Y8AuAs3Te4 (R-3m) was studied in r2SCAN+rVV10, where its magnetisation μ0M equals 0.022 T and its spin polarization ratio at the Fermi level equals -50 %.

Within DFT (r2SCAN), Ac2N4Pa (Pbam, no. 55) is found to have a magnetisation μ0M of 0.073 T and a spin polarization ratio at the Fermi level of -56 %.

Within r2SCAN+rVV10, C14H18Cl4MoN2 (C2/m, no. 12) is found to have a magnetisation μ0M of 0.057 T.

Within DFT (r2SCAN), PbS2Ti (R-3m, no. 166) is found to have a magnetisation μ0M of 0.063 T and a spin polarization ratio at the Fermi level of 24 %.

Within DFT (r2SCAN), FeNi6Cu (P4/mmm) is found to have a magnetisation μ0M of 0.92 T and a spin polarization ratio at the Fermi level of -60 %.

Within r2SCAN+rVV10, Cl6InK2Pu (P21/c, no. 14) is found to have a magnetisation μ0M of 0.19 T.

Within r2SCAN+U, CaFeNiO9P2 (Pnma, no. 62) is found to have a magnetisation μ0M of 0.28 T.

Within r2SCAN+U+rVV10, Br4FeLiRb (I-4, no. 82) is found to have a magnetisation μ0M of 0.19 T.

Ag2MnO6P (C2/m, no. 12) was studied in r2SCAN+U, where its magnetisation μ0M equals 0.19 T and its spin polarization ratio at the Fermi level equals 100 %.

Within r2SCAN+U, K2MnO12V4 (P21/c, no. 14) is found to have a magnetisation μ0M of 0.19 T.

Within r2SCAN+U+rVV10, Br2Fe2I6Ni (P-3, no. 147) is found to have a magnetisation μ0M of 0.23 T.

Cs2MnPu2Se6 (C2/m, no. 12) was studied in r2SCAN+rVV10, where its magnetisation μ0M equals 0.42 T.